Simulation summary

PrNiO3 (space group R-3c); MS1 (remark: doubtful: it includes the strain energy of another functional's geometry); formation energy -2.41 eV/atom
K3AuI2 (space group I4/mmm); HSE06; formation energy -1.18 eV/atom
CsLi2As (space group R-3m); RPA@r2SCAN (remark: doubtful: it includes the strain energy of another functional's geometry); formation energy -0.72 eV/atom
SrCdIn (space group C2/m); HSE06; formation energy -0.46 eV/atom
MgInAl (space group Imma); AM05; formation energy 0.09 eV/atom
B4AlSb3As2 (space group Imm2); r²SCAN; formation energy 0.24 eV/atom
YScGa (space group P4/nmm); r²SCAN; formation energy -0.55 eV/atom
Zr4PdZn (space group Cmmm); HSE06; formation energy -0.39 eV/atom
CuTiP2 (space group P4/nmm); r²SCAN; formation energy -0.66 eV/atom
RuRh2Pt (space group I4/mmm); PBEsol; formation energy -0.01 eV/atom
SrMgPdGe2 (space group I-4m2); LDA (remark: doubtful: it includes the strain energy of another functional's geometry); formation energy -0.64 eV/atom
BeAg2GeSe4 (space group I-4); PET-OMat-S (machine-learned potential); formation energy -0.35 eV/atom